DFT results

Q: What does r²SCAN molecular dynamics give for the recoil ejection of AlBr from the surface of initially bare Al(110), then modified (added Br: 6.7 per nm²) (kick along the outward normal to the group AlBr as a whole with ligands that it shared with its neighbours, which has 7 Al-Al, 1 Al-Br and 1 Br-Al bonds to the surface and whose Al lies 2.24 Å below the highest atom, 0.90 nm² cell at 0 K, one trajectory after a recoil of 3.651 eV)?
A: The restoring force on the AlBr group at t = 22.71 fs is 2.26 eV/Å, the restoring force on the AlBr group at t = 46.06 fs is 1.07 eV/Å, the restoring force on the AlBr group at t = 71.76 fs is -0.20 eV/Å, the restoring force on the AlBr group at t = 102.48 fs is 0.47 eV/Å, the restoring force on the AlBr group at t = 129.75 fs is 0.47 eV/Å and the restoring force on the AlBr group at t = 160.92 fs is 0.81 eV/Å.